Simulation summary

DD-PBE0 run on monoclinic benzene (C6H6) in P21/c finished: calculated bandgap = 7.1 eV
HISS run on As2Mo2P in Amm2, #38 finished: DOS near EF (about ±0.4 eV) = 0.203 states/eV per atom
GGA-PBEsol run on Cr5Si in Cmmm, #65 finished: DOS near EF (about ±0.2 eV) = 0.527 states/eV per atom
vdW-DF-C09 run on CoTe4Ti2 in C2/m, #12 finished: ΔHf = -0.5 eV/atom
rVV10 run on C2H6N10O2 in P-1, #2, (001) in-plane biaxial strain of -2% finished: calculated minimum direct energy gap = 3.120 eV
HSE06 hybrid DFT run on Al5GaInP7 in R3m, #160, (0001) in-plane biaxial strain of +1% finished: a = 3.951 Å, c-axis length = 66.83 Å, calculated density = 2.957 g/cm^3, average nearest-neighbour interatomic distance = 2.380 Å, minimum first-shell coordination distance d_min of P = 2.355 Å, maximum distance from P to its first-shell neighbors = 2.551 Å
GGA-PBEsol run on H6LiMnRb2 in P-3m1, #164 finished: B0 = 17 GPa
MACE-MPA-0 (machine-learned potential) run on Sc4Ga2O in I4/mmm finished: wavenumber of the lowest-lying optical phonon at the Brillouin zone centre (negative if imaginary) = 102.4 cm^-1
r2SCAN meta-GGA run on BiBr2Ca8SbTe4 in C222, #21 finished: CBM effective mass = 0.35 m₀
DFT-LDA run on FePt3 in I4/mmm, #139, (001) in-plane biaxial strain of +1.5% finished: DOS near EF (about ±0.2 eV) = 1.141 states/eV per atom, mean Fermi velocity ⟨vF⟩ = 2.755 10⁵ m/s, spin polarization ratio near the Fermi energy = -4.31 %, maximum local spin moment = 3.011 μB, magnetocrystalline anisotropy energy (positive for an easy axis) = -0.310 meV/atom, uniaxial magnetocrystalline anisotropy constant Ku (positive for easy axis) = -3.511 MJ/m³; vs measured: FePt3 (chemically disordered, Fm-3m): magnetic anisotropy constant = 0.006 MJ/m³ (film, uniaxial Ku, disordered by ion irradiation); unstrained FePt3 (Cu3Au type, Pm-3m): ordered moment = 3.3 μB (for Fe, atomically ordered, neutron diffraction)
MACE-MPA-0 (machine-learned potential) run on Al2FeIr2MnNb2 in P-4m2, #115, (001) in-plane biaxial strain of +1.5% finished: E_strain = 3.282 meV/atom, average in-plane stress (σxx + σyy)/2 (tensile > 0) = 2.479 GPa
DFT-LDA run on CS2 in P42/mnm, at 3 GPa finished: volume = 19 Å^3/atom